DFT results

RbTaOI4 (space group C2) by rVV10 => volume per atom 34 Å³/atom